Computed values

C16H12CdN10S2 [P-1] by HSE06 hybrid DFT => calculated band gap Eg 4.15 eV
HoN3O9 [P21/c] by HSE06 hybrid DFT (remark: 4f levels left out) => calculated band gap Eg 5.35 eV
MgMn4O22Si8 [P-1] by r2SCAN+U => calculated band gap Eg 0.49 eV
CsNiS3Sc [P21/m] by r2SCAN+rVV10 => calculated band gap Eg 0.00 eV
CsH2KPd [I4mm] by HSE06 hybrid DFT => calculated band gap Eg 1.75 eV
AlCuGaHf [Pmmm] by r2SCAN meta-GGA => calculated band gap Eg 0.00 eV
Ca4Ni5P5 [Cmcm] by HSE06 hybrid DFT => calculated band gap Eg 0.00 eV
Tl2UO4 [I4/mmm] by r2SCAN meta-GGA => calculated band gap Eg 1.67 eV
Ti5Rh6Al [Immm] by r2SCAN meta-GGA => calculated band gap Eg 0.00 eV
Sr2Mg5In5 [Pmmm] by r2SCAN meta-GGA => calculated band gap Eg 0.00 eV
Cs2CeV3F12 [R-3m] by HSE06 hybrid DFT => calculated band gap Eg 0.10 eV
GeIn2Pd8 [Immm] by r2SCAN meta-GGA => calculated band gap Eg 0.00 eV
Mg5Au4Al [P4/mmm] by r2SCAN meta-GGA => calculated band gap Eg 0.00 eV
AuBr4Cu2 [P-42m] by r2SCAN+rVV10 => calculated band gap Eg 0.00 eV
Na3Pa2Se6Tl [C2/m] by HSE06 hybrid DFT => calculated band gap Eg 1.56 eV
Co4ScTa [F-43m] by r2SCAN meta-GGA => calculated band gap Eg 0.00 eV
AlPt2YZn [I-4m2] by r2SCAN meta-GGA => calculated band gap Eg 0.00 eV
Sr2BiGaSe5 [Cmc21] by HSE06 hybrid DFT => calculated band gap Eg 1.70 eV
BeCuF5 [C2/c] by r2SCAN meta-GGA => calculated band gap Eg 2.02 eV
AuCa5Pd4 [P4/mmm] by r2SCAN meta-GGA => calculated band gap Eg 0.00 eV
Nb12Pt3Rh [Pmmm] by r2SCAN meta-GGA => calculated band gap Eg 0.00 eV
Cu3O6Se [Cmc21] by HSE06 hybrid DFT => calculated band gap Eg 0.00 eV
C2Na3O6 [Pnnm] by HSE06 hybrid DFT => calculated band gap Eg 0.00 eV
C12H10Cu3I3N6 [P-1] by HSE06 hybrid DFT => calculated band gap Eg 2.64 eV